[ωB97M-V/SMD//B3LYP-D4] third intermediate in the aqueous cleavage of the Si-O bond of Si(OH)3-OSi(CH3)3 (a cluster model of a silylated oxide or low-k film) by H3PO4, 3 further explicit waters, etchant at 1 mol/L, associative path; at this point: adduct: Wiberg bond order between the central Si and the leaving O = 0.45, IAO net charge q(Si) of the central atom = 1.89 e, IAO partial charge of the leaving oxygen atom = -0.84 e
[r2SCAN molecular dynamics] surface obtained by adding 1.6 HBr units per nm² to clean Ge(100) with p(2×2) dimer buckling, recoil ejection of Br from the surface, PKA: outermost Br with 1 Br–Ge bond to the surface, direction: outward normal, cell: 1.28 nm², temperature: 0 K (remark: this method missed its lab check on differences between elements' cohesive energies): threshold recoil energy = 3.78 eV, ratio of threshold recoil energy to frozen-atom removal energy = 1.15
[PBEsol on rescaled r2SCAN geometries] RuTi (Pm-3m, No. 221), O interstitial defect, most favorable position, O surrounded by 2 Ru and 4 Ti atoms, supplied by H2O decomposition with H2 evolution (remark: not checked against measurements): energy of solution ΔE_sol (ZPE not included) = 1.11 eV, E_sol incl. r2SCAN ZPE = 0.90 eV
[HSE06 on r2SCAN geometries] Ga-Zn-O in the amorphous phase (Ga:Zn at. ratio 5:1), Ga atom (neighbours O at 1.84, 1.84 and 1.86 Å; H at 1.62 Å; nearest metal Ga at 3.05 Å; 1.62 Å from the defect) at an O vacancy with one H 2.2 Å away (charge -1; as H on metal; the missing O was bonded to 2 Ga and 1 Zn; the metals nearest to the vacant site are Ga at 1.6 Å, Ga at 1.7 Å, Zn at 2.4 Å, Ga at 3.0 Å and Ga at 3.1 Å) (remark: such values missed their lab check; a learned potential made the glass; metals trap two of the electrons; the sign means little, as η is near 1): ⁷¹Ga C_Q = -6.3 MHz, quadrupole asymmetry parameter η = 0.91
[binary-encounter-Bethe (BEB) theory on G0W0 levels//ωB97X-D3(BJ)] gaseous BMe2(SiMe3), name: dimethyl(trimethylsilyl)borane (remark: not checked against measurements): 10 eV total electron ionisation (EI) cross-section = 0.144 Å², 12 eV total electron ionisation (EI) cross-section = 0.872 Å², 15 eV total electron ionisation (EI) cross-section = 3.09 Å², 20 eV total electron ionisation (EI) cross-section = 8.58 Å², 30 eV total electron ionisation (EI) cross-section = 16.0 Å², 50 eV total electron ionisation (EI) cross-section = 21.5 Å²
[r2SCAN+rVV10] α-cristobalite SiO2(101) with 4.9 single silanols per nm², band of the bend of OH bonded to Hf and Si (one mode per cell) at the reacting site before the step O-HfCl3* + O → O-HfOCl2* + Cl (earlier: HfCl4 binds at O-H and loses Cl as HCl), 1.6 nm² cell (remark: such values missed their lab check in r2SCAN+rVV10): harmonic vibrational frequency = 1136 cm^-1, harmonic vibrational frequency upon H-to-D isotopic substitution = 870 cm^-1
[r2SCAN+rVV10] amorphous phase of WO3, reaction W-O + HBr → W-Br + H-O of one molecule with one W-O bond, at one 1.69 Å bond picked as typical, with the attacked W bonded to 5 O, and the leaving O to 1 W, at the transition state (remark: a learned potential made the glass; its cells are open ones, with large voids; the attacked bond doesn't fully break): imaginary vibrational frequency with the remaining glass atoms frozen = 146 cm^-1, d(W–O) between the attacked and leaving atoms = 1.82 Å, W–Br_mol distance at the attacked W = 3.31 Å, distance between the attacking molecule's bromine and the transferring hydrogen = 1.90 Å, distance between the leaving-group oxygen and the transferring hydrogen = 1.06 Å
[RPBE on r2SCAN geometries] PtAl2 (Fm-3m), In migration by the vacancy mechanism, on Al's site, paired with a vacancy of Al (remark: not checked against measurements; activation energies built on it missed their lab check): Em (3D) = 0.89 eV, highest transition-state energy among the impurity hops, referenced to the ground-state impurity–vacancy complex = 0.61 eV
[r2SCAN] amorphous In-Zn oxide (In:Zn = 1:5), O atom (bonded to 2 In and 1 Zn; 3.19 Å from the defect) at an O vacancy holding two H (charge 0; as two H on metals; the missing O was bonded to 2 In and 2 Zn; nearest metals Zn at 1.9 Å, In at 2.2 Å, In at 2.5 Å, Zn at 2.7 Å and Zn at 3.6 Å) (remark: not checked against measurements; a learned potential made the glass; with the core hole its sign may differ): initial-state ΔBE(O 1s) vs. the O mean in the defect-free film = -0.28 eV, initial-state O 1s core-level shift (CLS) from the same atom's binding energy in the pristine structure = 0.19 eV
[LAK on r2SCAN geometries] Ga2O3 (amorphous), Ga atom (bonded to 5 O; 3.07 Å from the defect) at interstitial H (charge -1; as a hydroxyl; nearest metals Ga at 2.5 Å, Ga at 2.5 Å, Ga at 2.7 Å, Ga at 2.9 Å and Ga at 3.1 Å) (remark: such values missed their lab check; a learned potential made the glass; metals trap two of the electrons): ⁷¹Ga C_Q = 25.2 MHz
[rev-vdW-DF2] atomic Cl adsorbed on Si-terminated CoSi2(111) precovered with 2.7 Me-amd per nm², 1.49 nm² cell, Me-amd: N,N'-dimethylacetamidinate (remark: the layer rearranges into a lower form than its reference; the layer has a lower arrangement that the search missed): shortest adsorbate-to-substrate Cl–Si bond distance = 2.22 Å
[HSE06] monoclinic ZrO2 (P2_1/c, No. 14), complex of an O vacancy and Ga on the Zr site, net charge +2, electron spin 1/2, host O site with 3 bonds to Zr averaging 2.09 Å, symmetry close to C1: sum of Ga atomic spin populations = -0.01 electrons, sum of O atomic spin populations = 1.03 electrons, sum of Zr atomic spin populations = -0.02 electrons
[ωB97X-D3(BJ)] exchange reaction Mo(CH2CHCH2)4(g) + Si2H6(g) → MoH(CH2CHCH2)3(g) + CH2CHCH2SiH2SiH3(g): ΔS‡ (298 K, 1 bar, singlet path, vs. separated reactants) = -151.2 J/(mol K), ZPE contribution to ΔH‡ relative to the separated reactants on the singlet surface = 3.2 kJ mol⁻¹
[r2SCAN+rVV10//rev-vdW-DF2] F loss from TaF5* to give TaF4* and F* on the Al-terminated (110) facet of Al3Ta already carrying 2.9 I adatoms per nm², supercell area of 1.4 nm² (remark: the same calculation in rev-vdW-DF2 missed its lab check on clean surfaces' barriers): reverse barrier referenced to the products adsorbed separately = 0.13 eV, Ea,app (from the gas-phase reactant) = -2.34 eV, ETS(covered) − ETS(clean), both relative to the gas phase = 0.08 eV
[HSE06] an interstitial O2 molecule in amorphous In-Ga oxide (In:Ga = 3:1) (remark: a learned potential made the glass; not checked against measurements, and a related check on crystals missed): standard deviation of the (0/-2) charge transition level across sites adjacent to voids = 0.22 eV, standard deviation of the (0/-1) charge transition level across sites adjacent to voids = 0.39 eV, standard deviation of the (-1/-2) charge transition level across sites adjacent to voids = 0.20 eV
[HSE06] zircon-type HfSiO4, complex of N on the O site and F on the O site, charge -1, spin 1/2, about Cs symmetry, nucleus: O with 1 Si at 1.64 Å and 2 Hf at 2.07 to 2.34 Å, 2.88 Å from the atom with the most spin, mean of 2 alike (remark: this charge is never the stable one): ¹⁷O hyperfine coupling (Axx + Ayy + Azz)/3 = -46.0 MHz, ¹⁷O dipolar hyperfine coupling T (A∥ = a_iso + 2T) = -9.19 MHz, ¹⁷O NQCC = -2.93 MHz, η = 0.88, net unpaired spin inside the atomic Voronoi polyhedron = 0.067 electrons, s-projected spin magnetization within the atom's PAW sphere = 0.005 electrons
[r2SCAN] a-In–Ga–Zn–O with cation ratio In:Ga:Zn = 5:1:3, O atom (bonded to 2 In, 1 Ga and 1 Zn; 3.11 Å from the defect) at an O vacancy with one H 3.0 Å away (charge -1; as H on metal; the missing O was bonded to 1 Ga and 2 Zn; the metals nearest to the vacant site are Ga at 1.6 Å, Zn at 1.7 Å, Zn at 2.0 Å, Zn at 3.0 Å and Zn at 3.2 Å) (remark: not checked against measurements; a learned potential made the glass; it may ionize in a larger cell; metals trap two of the electrons, and in HSE06 such forms are almost never as stable as charge +1; without the cell's charged background, about 0.2 eV higher per unit of positive charge; with the core hole its sign may differ): initial-state ΔBE(O 1s) vs. the O mean in the defect-free film = 0.64 eV, initial-state O 1s core-level shift (CLS) from the same atom's binding energy in the pristine structure = -0.15 eV
[DD-PBE0 on HSE06 geometries] alpha-Al2O3 (R-3c, No. 167), complex of Zr on the Al site and N on the O site, charge -1, spin 1/2, about C1 symmetry, nucleus: N with 3 Al at 1.83 to 1.92 Å and 1 Zr at 2.06 Å, part of the defect, 2.06 Å from the atom with the most spin: ¹⁴N Fermi contact hyperfine constant = -1.64 MHz, axial part b of the ¹⁴N hyperfine interaction (A∥ = a_iso + 2b) = 0.26 MHz, ¹⁴N nuclear quadrupole coupling constant = -1.36 MHz, net unpaired spin inside the atomic Voronoi polyhedron = -0.003 electrons
[PBEsol on HSE06 geometries] GaN, Pt on the Ga site, charge +1, spin 1, about Cs symmetry, nucleus: Ga with 4 N at 1.93 to 1.96 Å, 3.22 Å from the atom with the most spin (remark: the ground state is unsure): ⁶⁹Ga quadrupole coupling constant = 9.24 MHz, net unpaired spin inside the atomic Voronoi polyhedron = 0.004 electrons
[LAK on r2SCAN geometries] a-In–Ga–Zn–O with cation ratio In:Ga:Zn = 3:1:1, In atom (bonded to 5 O; 3.48 Å from the defect) at an O vacancy holding two H (charge 0; as two H on metals; the missing O was bonded to 2 In and 1 Ga; nearest metals In at 1.8 Å, Ga at 2.0 Å, In at 2.9 Å, Zn at 3.1 Å and In at 3.3 Å) (remark: such values missed their lab check, which had only other elements; a learned potential made the glass; includes a lasting rearrangement of the glass): QCC C_Q for In-115 = -205 MHz
[r2SCAN] Co (Fm-3m, No. 225), pair of substitutional manganese (replacing cobalt) and interstitial nitrogen atoms, supercell size: 108 sites: Mn–N distance in the lowest-energy configuration found = 1.91 Å
[LDA] wz-AlN:Ca,Ge with 25% Ca and 25% Ge as percentages of all cation sites, stress-free, single Al24Ca12Ge12N48 special quasirandom structure, lowest-barrier path found without constraints for polarization reversal in 48 formula units (remark: not checked against measurements): polarization reversal barrier = 40.4 meV per formula unit
[r2SCAN with HSE06 band edges] rutile TiO2 (P42/mnm), interstitial As (remark: a lower state may be missing; a further charge may be stable): lowest thermodynamically stable charge state = 2 e
[HSE06 on r2SCAN geometries] amorphous In-Ga oxide (In:Ga = 1:5), O atom (bonded to 2 Ga; 3.11 Å from the defect) at interstitial H (charge -1; as a hydroxyl; nearest metals Ga at 2.6 Å, In at 2.7 Å, Ga at 2.8 Å, Ga at 3.1 Å and Ga at 3.2 Å) (remark: such values missed their lab check; a learned potential made the glass; metals trap two of the electrons, and in HSE06 such forms are almost never as stable as charge +1; includes a lasting rearrangement of the glass): ¹⁷O quadrupolar coupling constant C_Q = -7.58 MHz
[r2SCAN on HSE06 geometries] bixbyite In2O3, complex of Mo on the In site and Mg on the In site, charge +1, spin 1/2, on the In site with 6 O at a mean 2.18 Å and the In site with 6 O at a mean 2.19 Å, about C1 symmetry, nucleus: In with 6 O at 2.11 to 2.43 Å, 3.41 Å from the atom with the most spin: CQ(¹¹⁵In) = 116 MHz, net unpaired spin inside the atomic Voronoi polyhedron = 0.002 electrons
[HSE06] hydrogen interstitial (H_i) in a-In-Al-Zn-O with In:Al:Zn = 3:1:2, N = 154 atoms, sample 4, EF − E_CBM = 0, with respect to ½H2 (remark: a learned potential made the glass; not checked against measurements; includes a lasting rearrangement of the glass): lowest formation energy over all sites for a hydroxyl next to two trapped electrons at charge -1 = -0.04 eV
[PW6B95-D3(BJ)//ωB97X-D3(BJ)] the gas-phase ligand exchange Rh(Me-amd)(CO)2 + SiH2Cl2 → RhCl(CO)2 + SiH2ClN(C(CH3)(NCH3))(CH3), Me-amd: N,N'-dimethylacetamidinate (remark: not checked against measurements; the saddle lies below the separated products; a lower saddle may exist): activation enthalpy ΔH‡ at 298 K for the singlet pathway from isolated reactants = 22.4 kJ mol⁻¹
[PBEsol + Landauer transport] Zn impurity at the hcp Ru (11-21)[1-100] symmetric tilt GB, substitutional at Ru site, 2.39 solute atoms/nm² (remark: the same calculation in r2SCAN missed its lab check on pure metals' clean boundaries; may not be converged): solute contribution to the specific grain boundary resistance = 0.121 fΩ m², area-normalized resistance = 0.518 fΩ m², mean electron reflectivity = 44.7 %, Landauer conductance per unit cross-sectional area = 0.8628 ×10¹⁵ S/m²
[r2SCAN] monolayer Ge2SSe in the SnS structure, Ge and S on top, Ge and Se at the bottom, relaxed from a polar start (remark: not checked against measurements): absolute VBM position (referenced to the vacuum above) = -5.301 eV, E_CBM w.r.t. the vacuum above the top surface = -3.348 eV
[optB88-vdW//rev-vdW-DF2] the reaction cyclo[CH(SiI)CHCHCHCH]* → (Cp)* + SiI* on Si/Ti-terminated C54-TiSi2(131) (axes a < b < c) (remark: the same calculation in rev-vdW-DF2 missed its lab check): activation barrier relative to the adsorbed reactant = 0.76 eV
[PBEsol on r2SCAN geometries] OsAl (Pm-3m, No. 221), W diffusion via vacancies, substitutional on the Al site, paired with V_Al (remark: not checked against measurements; in the lowest pair an atom of Os has filled the Al vacancy and left its own site empty): Eb(solute–vacancy), with Eb > 0 for attraction = 0.02 eV
[LDA] wz-AlN:Sr,Zr with 4.17% Sr and 4.17% Zr as percentages of all cation sites, zero stress, single Al44Sr2Zr2N48 SQS, homogeneous polarization switching via the nonpolar h-BN-like phase (remark: not checked against measurements): polarization reversal barrier = 199.3 meV per formula unit, energy difference between the reversed and initial states at fixed dopant positions = 12.6 meV per formula unit, Psp (half the switching charge along c) = 128.9 μC/cm2